Q: What does r2SCAN+rVV10 give for the reaction H* + H* → H2(g) (recombinative desorption) with one atom from each of two neighbouring top atoms that aren't dimerised (GeH-H and GeH-H) on H-covered Si(001)-2×1, with its top two layers of Ge (periodic surface cell, 2.36 nm²)?
A: The TS distance between the two H atoms that become bonded is 0.77 Å, the transition-state interatomic distance of the Ge–H bond broken in the reaction, smaller of two values is 2.25 Å, the TS bond length of the longer of the two Ge–H bonds that are cleaved is 2.69 Å and the lower bound on the TS imaginary frequency is 355 1/cm.